Computed values

r²SCAN predicts that SrTa2O6(110) in #12 (O termination above O and Ta) has a position of filled surface states above the valence band edge of 0.15 eV and a mean in-plane tensile surface stress of 1.2 N/m.
r2SCAN with HSE06 band edges gives S vacancy in olivine-type Mg2SiS4 in Pnma (site 8d at 0.17 0.52 0.25, in the growth that favours it most) (remark: further charges may be stable) a formation energy E_f of the defect with charge +2 for a Fermi level at the top of the valence band of -1.04 eV, a formation energy E_f of the defect with charge +1 for a Fermi level at the top of the valence band of 0.34 eV, a formation energy E_f of the defect with charge 0 for a Fermi level at the top of the valence band of 2.06 eV, a formation energy E_f of the defect with charge -1 for a Fermi level at the top of the valence band of 6.29 eV and a formation energy E_f of the defect with charge -2 for a Fermi level at the top of the valence band of 10.30 eV.
r²SCAN gives InGa7As8(110) in #216 (Ga4As4 termination above InGa3As4, from the bulk band edges) a conduction band minimum below the vacuum level of 4.44 eV.
HSE gives antisite Zn on the S sublattice (ZnS) in 4H-ZnS in #186 (site 2a at 0 0 0.19) (remark: further charges may be stable) a transition level ε(+2/+1) measured from the VBM of 1.90 eV, a transition level ε(+2/+1) measured down from the CBM of 1.50 eV, a transition level ε(+1/0) measured from the VBM of 2.10 eV, a transition level ε(+1/0) measured down from the CBM of 1.30 eV, a transition level ε(0/-1) measured from the VBM of 2.90 eV and a transition level ε(0/-1) measured down from the CBM of 0.50 eV.
r2SCAN with HSE06 band edges gives Al at the Hf position (AlHf) in Hf3ZrO8 in #1 (site 1a at 0 0 0, in the growth that favours it most) (remark: further charges may be stable) a defect formation enthalpy with the Fermi energy at midgap of 0.98 eV.
r2SCAN+U+rVV10 gives CrICl2 in #12 a NN Cr–Cl separation of 2.36 Å and a NN Cr–I separation of 2.71 Å.
r2SCAN with HSE06 band edges gives F vacancy in Sr3B6O11F2 in P21 (site 2a at 0.34 0.44 0.9) (remark: further charges may be stable) a number of unpaired electrons in the +1 charge state of 0.00, a number of unpaired electrons in the 0 charge state of 1 and a number of unpaired electrons in the -1 charge state of 0.00.
r2SCAN+rVV10 gives a random alloy of Sn0.758Ti0.242Se2 in P-3m1 an alloy mixing energy E_mix of 36.2 meV per atom, a ΔH_mix/[x(1 − x)] of 0.591 eV per shared site, a mass density of 5.62 g cm⁻³ and a relative excess volume V^E/V_Vegard of 1.2 %.
HSE gives the (001) surface of Fe2Se3S in Pm (ending in Se over Fe and Se, from the bulk band edges) an ionization potential of 5.26 eV.
HSE predicts that a vacancy–Sb defect pair (VO–SbGe) in rutile GeO2 in #136 has a binding energy E_b (p-type limit, E_F = E_v, positive means attraction) of -1.47 eV, a binding energy E_b (E_F = E_v + E_g/2, positive means attraction) of -0.16 eV, a binding energy E_b (n-type limit, E_F = E_c, positive means attraction) of 1.35 eV and a binding energy E_b (neutral pair from neutral constituents, positive means attraction) of 1.35 eV.
r²SCAN predicts that MgMo3S4(100) in #2 (Mg termination above S) has a Mg surface-atom displacement along the outward normal, referenced to the slab center of -1.63 Å.
r2SCAN+rVV10 gives Sr4Te3S(010) in #13 (Sr2TeS termination above 2 Sr) a γ_surf of 0.81 J/m2.
HSE gives a C–Si defect pair (C_i–Si_C) in C in #227 a binding energy E_b ((Si_C-C_i)⁺¹ formed from Si_C⁰ + C_i⁺¹, positive means attraction) of 1.04 eV, a binding energy E_b ((Si_C-C_i)⁰ formed from Si_C⁰ + C_i⁰, positive means attraction) of 1.19 eV and a binding energy E_b ((Si_C-C_i)⁻² formed from Si_C⁰ + C_i⁻², positive means attraction) of 3.01 eV.
HSE predicts that the (102) surface of CuHg2GaS4 in I-4 (ending in S over CuHg2GaS2, from the bulk band edges) has an ionization potential of 5.97 eV.
r2SCAN+rVV10 gives the (001) surface of PbSnTe2 in P4/mmm (ending in SnTe over PbTe, from the bulk band edges) a conduction band minimum below the vacuum level of 3.98 eV.
r2SCAN+rVV10 predicts that Ba2AuZn in #160 has an energy of exfoliation of 32.1 meV/Å², an energy of exfoliation of 149 meV per atom, a density of states D(E_F) of the free-standing layer of 1.07 per eV per atom, a monolayer work function of 2.70 eV and an overall nucleus-to-nucleus thickness of the 2D sheet of 4.07 Å.
r2SCAN with HSE06 band edges gives F at the O position (FO) in Li8Ta2O9 in #2 (site 2i at 0.02 0.35 0.86, in the growth that favours it most) (remark: further charges may be stable) a formation energy E_f of the defect with charge +1 for a Fermi level at the top of the valence band of -3.48 eV and a formation energy E_f of the defect with charge 0 for a Fermi level at the top of the valence band of 1.09 eV.
r²SCAN gives the (110) surface of CaTi5O11 in Pnma (ending in O over half a plane of Ti, 3 O, Ti, O, CaO2, Ti, half a plane of Ti, O, 2 O, Ti and O, from the bulk band edges) an ionization potential of 7.13 eV.
r²SCAN predicts that the (100) surface plane of barium monoferrite (BaFe2S4) (S termination above S and BaFe2, from the bulk band edges) has a conduction band minimum below the vacuum level of 4.68 eV.
r²SCAN predicts that a neutral Sr monovacancy (VSr) in SrCaGe in #62 (Sr-rich) has a ΔE_f of 2.73 eV.
r2SCAN with HSE06 band edges gives interstitial H in Sr2ScSbO6 in P21/c a transition level ε(+1/-1) measured from the VBM of 4.28 eV and a transition level ε(+1/-1) measured down from the CBM of 1.43 eV.
r2SCAN with HSE06 band edges gives interstitial H (H_i) in Ba(N3)2 in #11 a ZPL (e⁻ capture at q = +1) of 2.95 eV, a Franck-Condon shift d_FC for capture of an electron by a center of charge +1 of 1.96 eV, an average phonon energy for electron capture in charge state +1 of 73 meV, a classical ΔE_b for nonradiative electron capture at charge +1 of 0.13 eV, a luminescence peak if a centre of charge +1 captures an electron radiatively of 0.99 eV and a FWHM at room temperature of the luminescence from electron capture by a centre of charge +1 of 0.95 eV.
r2SCAN with HSE06 band edges gives Al at the Zn position (AlZn) in ZnTa2O6 in #60 (remark: further charges may be stable) a number of unpaired electrons in the +1 charge state of 0.00 and a number of unpaired electrons in the 0 charge state of 1.
HSE predicts that LaInO3(10-11) in #194 (half a layer of La termination above 2 O, from the bulk band edges) has a conduction band minimum below the vacuum level of 1.89 eV.
r2SCAN+rVV10 with HSE06 band edges gives interstitial H (H_i) in anti-Ruddlesden–Popper Ca4Bi2O (in the growth that favours it most) a formation energy E_f of the defect with charge +1 for a Fermi level at the top of the valence band of 1.39 eV and a formation energy E_f of the defect with charge -1 for a Fermi level at the top of the valence band of 1.97 eV.
r2SCAN with HSE06 band edges gives interstitial Li (Li_i) in chalcopyrite-type CuPN2 (in equilibrium with the phases into which the crystal would decompose) a formation energy E_f of the defect with charge +1 for a Fermi level at the top of the valence band of 2.30 eV and a formation energy E_f of the defect with charge 0 for a Fermi level at the top of the valence band of 5.54 eV.
r2SCAN with HSE06 band edges gives a Hf monovacancy (VHf) in SrHfO3 in #62 (remark: further charges may be stable) a transition level ε(-3/-4) measured from the VBM of 1.66 eV and a transition level ε(-3/-4) measured down from the CBM of 4.20 eV.
r2SCAN with HSE06 band edges gives Er at the Sc position (ErSc) in Sc2S3 in #12 (site 2d at 0 0.5 0.5, in the growth that favours it most) a formation energy E_f of the defect with charge 0 for a Fermi level at the top of the valence band of 0.03 eV.
HSE gives CsMnF4(001) in #85 (half a layer of Cs termination above Cs, from the bulk band edges) an ionization potential of 5.85 eV.
r2SCAN with HSE06 band edges predicts that Cr at the Ga position (CrGa) in La2GaN3 in #15 (remark: further charges may be stable) has an emission linewidth at room temperature for hole capture by the +2 charge state of 0.48 eV.
r2SCAN+rVV10 predicts that CsSH(101) in #87 (H termination above CsS2H) has a H surface-atom displacement along the outward normal, referenced to the slab center of 0.26 Å.
DD-RSH-CAM gives an O monovacancy (VO) in Ba2In2O5 in #46 (site 8c at 0.01 0.75 0.25) (remark: further charges may be stable) a transition level ε(+2/+1) measured from the VBM of 2.58 eV and a transition level ε(+2/+1) measured down from the CBM of 0.69 eV.